First-principles data

crystal; space group; functional; remark; result
Hf10Ga6N; P-31m; PET-MAD-S 1.6 (machine-learned potential); -; "elastic constant C44 73.09 GPa; Poisson's ratio (Voigt–Reuss–Hill average) 0.228; longitudinal sound speed in the polycrystalline material 4.243 km/s; polycrystalline shear wave velocity 2.518 km/s; Debye temperature derived from elastic moduli 315.4 K"
CsMnVCl6; P312; MACE-MPA-0 (machine-learned potential); -; "elastic constant C44 4.01 GPa; Poisson's ratio (Voigt–Reuss–Hill average) 0.317; longitudinal sound speed in the polycrystalline material 3.167 km/s; polycrystalline shear wave velocity 1.638 km/s; Debye temperature derived from elastic moduli 171.1 K"
VNi7; Fm-3m; r²SCAN; doubtful; "elastic constant C44 143.9 GPa; largest on-site spin moment 0.972 μB; Poisson's ratio (Voigt–Reuss–Hill average) 0.299; longitudinal sound speed in the polycrystalline material 6.274 km/s; polycrystalline shear wave velocity 3.360 km/s; Debye temperature derived from elastic moduli 506.7 K"
TiV2C2; R-3m; PET-OMAD-S (machine-learned potential); -; "elastic constant C44 88.86 GPa; Poisson's ratio (Voigt–Reuss–Hill average) 0.280; longitudinal sound speed in the polycrystalline material 8.127 km/s; polycrystalline shear wave velocity 4.494 km/s; Debye temperature derived from elastic moduli 684.7 K"
MgLa2Cu3Al4; P-4m2; r²SCAN; -; "elastic constant C44 52.36 GPa; Poisson's ratio (Voigt–Reuss–Hill average) 0.289; longitudinal sound speed in the polycrystalline material 5.079 km/s; polycrystalline shear wave velocity 2.767 km/s; Debye temperature derived from elastic moduli 339.2 K"
Sr3Fe2O4Br2; I4/mmm; PET-OMat-S (machine-learned potential); -; "elastic constant C44 11.65 GPa; Poisson's ratio (Voigt–Reuss–Hill average) 0.242; longitudinal sound speed in the polycrystalline material 3.836 km/s; polycrystalline shear wave velocity 2.239 km/s; Debye temperature derived from elastic moduli 275.5 K"
LaGa6Al; P4/mmm; PET-OMat-S (machine-learned potential); -; "elastic constant C44 38.06 GPa; Poisson's ratio (Voigt–Reuss–Hill average) 0.391"
ZrGeSi4N8; I-4; PET-OMat-S (machine-learned potential); doubtful: the cell is unstable against strain in DFT; "elastic constant C44 128.2 GPa; Poisson's ratio (Voigt–Reuss–Hill average) 0.328; longitudinal sound speed in the polycrystalline material 8.626 km/s; polycrystalline shear wave velocity 4.362 km/s; Debye temperature derived from elastic moduli 654.1 K"
Sc9Al3SO2; P-3m1; SevenNet-l3i5 (machine-learned potential); -; "elastic constant C44 50.91 GPa; Poisson's ratio (Voigt–Reuss–Hill average) 0.315; longitudinal sound speed in the polycrystalline material 7.356 km/s; polycrystalline shear wave velocity 3.827 km/s; Debye temperature derived from elastic moduli 479.8 K"
Mn4Co8Ge3Si; R-3m; PET-OMat-S (machine-learned potential); -; "elastic constant C44 78.26 GPa; Poisson's ratio (Voigt–Reuss–Hill average) 0.304; longitudinal sound speed in the polycrystalline material 6.203 km/s; polycrystalline shear wave velocity 3.289 km/s; Debye temperature derived from elastic moduli 482.8 K"
GaAl3P3Sb; R3m; MACE-MPA-0 (machine-learned potential); -; "elastic constant C44 35.72 GPa; Poisson's ratio (Voigt–Reuss–Hill average) 0.289; estimated Vickers hardness (empirical correlation) 6.077 GPa; longitudinal sound speed in the polycrystalline material 6.367 km/s; polycrystalline shear wave velocity 3.470 km/s; Debye temperature derived from elastic moduli 407.0 K"
CoPt5Si3; I-4m2; PET-OMat-S (machine-learned potential); -; "elastic constant C44 55.49 GPa; Poisson's ratio (Voigt–Reuss–Hill average) 0.359; longitudinal sound speed in the polycrystalline material 4.630 km/s; polycrystalline shear wave velocity 2.172 km/s; Debye temperature derived from elastic moduli 294.4 K"
ZnB2SiO6; R-3; CHGNet 0.3.0 (machine-learned potential); -; "elastic constant C44 47.87 GPa; Poisson's ratio (Voigt–Reuss–Hill average) 0.307; longitudinal sound speed in the polycrystalline material 8.609 km/s; polycrystalline shear wave velocity 4.546 km/s; Debye temperature derived from elastic moduli 740.7 K"
Li5PSe; P4/mmm; MACE-MPA-0 (machine-learned potential); -; "elastic constant C44 45.81 GPa; Poisson's ratio (Voigt–Reuss–Hill average) 0.203; longitudinal sound speed in the polycrystalline material 6.116 km/s; polycrystalline shear wave velocity 3.732 km/s; Debye temperature derived from elastic moduli 492.8 K"
Fe9Co2Pd; P4/mmm; GGA-PBEsol; -; "elastic constant C44 133.1 GPa; Poisson's ratio (Voigt–Reuss–Hill average) 0.310; longitudinal sound speed in the polycrystalline material 6.061 km/s; polycrystalline shear wave velocity 3.181 km/s; Debye temperature derived from elastic moduli 469.7 K"
BaCaMo2O8; I-4; SevenNet-l3i5 (machine-learned potential); -; "elastic constant C44 17.63 GPa; Poisson's ratio (Voigt–Reuss–Hill average) 0.344; longitudinal sound speed in the polycrystalline material 4.519 km/s; polycrystalline shear wave velocity 2.206 km/s; Debye temperature derived from elastic moduli 295.4 K"